Simulation summary

Ge1 Ni4 Pt2 Si5 [Pm] by PBE => avg. distance from Ni to its 6 NNs 2.423 Å, avg. distance from Pt to its 6 NNs 2.531 Å